compound  symmetry  case  theory  remark  result
Y4Rh3Pd  P4/mmm  Ir substituting for Rh (site 3 of 3), 1 in 12  DFT-HSE06  -  substitution energy E_sub 0.07 eV
CsRb4Br5  I4/mmm  (110) surface, 6.9 Å film  vdW-DF-C09  -  calculated smallest valence-to-conduction band gap at the same k-point 4.581 eV
HfZrInAl  P4mm  Ge substituting for Al, 1 in 8  OFR2  -  density of electronic states g(E) within roughly 0.4 eV on either side of the Fermi level 0.643 states/eV per atom
InGa2AlAs4  Amm2  neutral Ga on the As site (next to 2 Ga and 2 In), 64-atom simulation cell, with respect to the elemental phases  DFT-PBEsol  -  energy of formation 1.82 eV
Sn2GeSi  I-42d  neutral Ge-site vacancy, 32-atom simulation cell, with respect to the elemental phases  DFT-r2SCAN  doubtful  energy of formation 2.00 eV
indium tantalate (100) surface  Cmmm  13.5 Å thick film  DFT-PBEsol  -  ionization potential (IP) 7.05 eV
Sr14CaMg  P4/mmm  neutral Sr-site vacancy (site 5 of 5), 32-atom simulation cell, with respect to the elemental phases  MACE-MPA-0 (machine-learned potential)  -  energy of formation 0.88 eV
aluminum vanadate (110) surface  Cmcm  9.1 Å thick film  HSE03  -  calculated smallest valence-to-conduction band gap at the same k-point 2.593 eV
YI3  -  La substituting for Y in a sheet, 1 in 8  HSEsol  -  ionization potential (IP) 7.35 eV
In2AlAs3  C2  -  DFT-r2SCAN  -  formation energy from the elements -0.46 eV atom⁻¹
Ba2OsInO6  Fm-3m  neutral Ba on the In site, 40-site supercell  DFT-HSE06  not the ground state  calculated widest gap in the density of states around EF 0.418 eV; calculated energy gap between occupied and unoccupied states 0.258 eV; total spin magnetic moment of the cell 11 μ_B; highest spin magnetic moment among all atomic sites 2.141 μ_B
Ag6InSb  P4/mmm  Au replacing Ag (next to 8 Ag, 2 In and 2 Sb), substituted fraction x = 1/24  DFT-PBEsol  -  density of electronic states g(E) within roughly 0.4 eV on either side of the Fermi level 0.272 states/eV per atom
GaSe  -  Cl substituting for Se in a sheet, 1 in 18  DFT-r2SCAN  doubtful  E_vac − EF 3.65 eV
cadmium selenide  Fm-3m  Hg replacing Cd, substituted fraction x = 1/16  DFT-HSE06  doubtful  density of electronic states g(E) within roughly 0.4 eV on either side of the Fermi level 0.043 states/eV per atom
MgH6Cu3O6Cl2  P-3m1  P replacing O, substituted fraction x = 1/18  N12  -  total spin magnetic moment of the cell 5.986 μ_B; highest spin magnetic moment among all atomic sites 0.565 μ_B
BaSrAgSb  F-43m  -  revPBE0  -  calculated bandgap 1.08 eV
YSc2Pd3 (110) surface  P4/mmm  9.4 Å thick film  DFT-HSE06  doubtful: it includes the strain energy of another functional's geometry  γ_surf 1.13 J/m^2
Hf2TiC2  C2/m  (001) surface, 5.9 Å film  DFT-PBEsol  -  calculated bandgap 0.00 eV
Zn4Si3GeAs8  C2  -  MGGAC  -  density of electronic states g(E) within roughly 0.4 eV on either side of the Fermi level 0.044 states/eV per atom
stannite CZTSe  -  As replacing Cu, substituted fraction x = 1/10  optPBE-vdW  doubtful  substitution energy E_sub 1.96 eV
InBiTe2  R3m  -  DFT (LDA)  -  CBM effective mass 0.22 m₀
Mn2PAs (100) surface  Pmn21  9.7 Å thick film  DFT-r2SCAN  -  magnetic moment per atom 1.17 μB/atom
MgPtP  Pmc21  B substituting for P (site 1 of 2), 1 in 8  DFT-r2SCAN  -  a-axis length 3.862 Å; unit-cell edge length b 8.223 Å; lattice constant c 6.262 Å; ⟨dNN⟩ (dopant site, 3-fold coordination) 2.205 Å; ΔV_atom/V_atom -2.666 %
Nb2CN  P63/mmc  P replacing C, substituted fraction x = 1/8  DFT-HSE06  -  density of electronic states g(E) within roughly 0.4 eV on either side of the Fermi level 0.332 states/eV per atom
SnHgS2 (010) surface  P-1  10.4 Å thick film  r2SCAN-L  -  calculated bandgap 0.00 eV
Ir4RhCu2  Immm  -  DFT-PBEsol  -  volume per atom 13.3 Å³ per atom
Hf3FeRh2  P4/mmm  (101) surface, 11.9 Å film  DFT-HSE06  doubtful: it includes the strain energy of another functional's geometry  γ_surf 2.38 J/m^2
NbW2Mo  Fm-3m  (110) surface, 9.0 Å film  HSEsol+SOC  -  E_vac − EF 4.79 eV
tetragonal silver indium sulfide  -  P replacing In, substituted fraction x = 1/8  DFT-PBEsol  -  a-axis length 5.761 Å; lattice constant c 11.35 Å; ⟨dNN⟩ (dopant site, 4-fold coordination) 2.376 Å; ΔV_atom/V_atom -1.415 %
Ag2GeTe3 (110) surface  Cmc21  13.2 Å thick film  DFT-PBEsol  -  γ_surf 0.24 J/m^2
SrIr2CuGa4 (11-20) surface  R-3m  6.3 Å thick film  DFT-HSE06  doubtful: it includes the strain energy of another functional's geometry  γ_surf 1.03 J/m^2
Ca3W2N6 (101) surface  I4/mmm  7.6 Å thick film  DFT-r2SCAN  -  γ_surf 1.04 J/m^2